LAK run on BiGaPb2O6 (space group P4/mmm) (remark: doubtful) finished: DOS within ~0.2 eV of EF = 0.042 states/eV per atom
r²SCAN run on Ni4GeSi3 (space group Amm2), +1.5% biaxial strain in the (001) plane, other dimensions held finished: DOS within ~0.2 eV of EF = 0.283 states/eV per atom, strain energy = 5.705 meV/atom, average in-plane stress (tensile positive) = 5.060 GPa